Simulation summary

SrZnHgAl2 (Cmcm) was studied in AM05, where its DOS within ~0.4 eV of E_F equals 0.368 states/eV per atom and its mixing energy relative to SrZn2Al2 and SrHg2Al2 in the I4/mmm structure equals -8.865 meV per atom.
Hf3ZrIn2 (P-3m1) was studied in HSE06, where its DOS within ~0.4 eV of E_F equals 0.749 states/eV per atom, its G_Hill equals 54.78 GPa, its Young's modulus (Voigt–Reuss–Hill average) equals 141.0 GPa, its maximum zone-centre phonon frequency ω_max of the modelled cell equals 175.8 cm⁻¹, its mixing energy relative to Zr2In and Hf2In in the P63/mmc structure equals 0.601 meV per atom and its Hill-averaged Poisson ratio equals 0.287.
La2YFeRu2Si6 (C2) was studied in SG4, where its DOS within ~0.4 eV of E_F equals 0.636 states/eV per atom and its mixing energy relative to La2YFe3Si6 and La2YRu3Si6 in the C2/m structure equals -1.288 meV per atom.
Within PBEsol, Ca3LaFe4C4 (I4mm) (-1.5% biaxial strain in the (100) plane, other dimensions held) is found to have a DOS within ~0.4 eV of E_F of 0.789 states/eV per atom, an elastic strain energy of 4.021 meV per atom and an average in-plane normal stress (+ tensile, − compressive) of -2.718 GPa.
Within r²SCAN, LiPd2Au9 (P-3m1) is found to have a DOS within ~0.4 eV of E_F of 0.308 states/eV per atom.
Ta2HfAl9 (Fmmm) was studied in HSE06, where its DOS within ~0.4 eV of E_F equals 0.193 states/eV per atom.
Within vdW-DF3-opt1, BaPdSiGe2 (Fmm2) is found to have a DOS within ~0.4 eV of E_F of 0.361 states/eV per atom.
Within PBEsol, Pd10ZnIn (C2/m) is found to have a DOS within ~0.4 eV of E_F of 1.041 states/eV per atom, a G_Hill of 55.49 GPa, a Young's modulus (Voigt–Reuss–Hill average) of 151.5 GPa, a Hill-averaged Poisson ratio of 0.365, a v_L (polycrystal) of 4.739 km/s and a S-wave velocity of the polycrystalline material of 2.182 km/s.
Ta2Ru6Al3Zn (I4mm) was studied in PBEsol, where its DOS within ~0.4 eV of E_F equals 0.536 states/eV per atom, its G_Hill equals 116.4 GPa, its Young's modulus (Voigt–Reuss–Hill average) equals 299.6 GPa, its maximum zone-centre phonon frequency ω_max of the modelled cell equals 364.6 cm⁻¹, its Hill-averaged Poisson ratio equals 0.287 and its v_L (polycrystal) equals 5.954 km/s.
Within PBEsol, Ba4Mg3ZnGe4 (I-42m) is found to have a DOS within ~0.4 eV of E_F of 0.195 states/eV per atom, a G_Hill of 24.26 GPa, a Young's modulus (Voigt–Reuss–Hill average) of 59.32 GPa, a maximum zone-centre phonon frequency ω_max of the modelled cell of 263.3 cm⁻¹, a mixing energy relative to BaMgGe and BaZnGe in the P4/nmm structure of 8.653 meV per atom and a Hill-averaged Poisson ratio of 0.223.
ZrTiNi6 (Cmmm) was studied in r2SCAN+rVV10, where its DOS within ~0.4 eV of E_F equals 0.864 states/eV per atom and its mixing energy relative to TiNi3 and ZrNi3 in the I4/mmm structure equals 15.28 meV per atom.
Within optB86b-vdW, La4AlPt3Ge4 (C2) is found to have a DOS within ~0.4 eV of E_F of 0.676 states/eV per atom.
Sr3CaPt4Ga2 (C2) was studied in BEEF-vdW, where its DOS within ~0.4 eV of E_F equals 0.464 states/eV per atom and its mixing energy relative to Ca2Pt2Ga and Sr2Pt2Ga in the Immm structure equals 6.872 meV per atom.
Within r²SCAN, ordered Au2Sn0.5Si0.5Bi2 (Pm) is found to have a DOS within ~0.4 eV of E_F of 0.372 states/eV per atom, a maximum zone-centre phonon frequency ω_max of the modelled cell of 306.9 cm⁻¹ and a mixing energy relative to Au2SnBi2 and Au2SiBi2 in the P21/m structure of 10.45 meV per atom.
Within BLYP, Nb3Mn2Pd (P4/mmm) is found to have a DOS within ~0.4 eV of E_F of 0.731 states/eV per atom.
Within HSEsol, CsSbN (C2/m) (remark: doubtful: the cells may differ in a second way, such as a distortion that only some of them made, so their differences needn't come from the stated change) is found to have a DOS within ~0.4 eV of E_F of 0.441 states/eV per atom.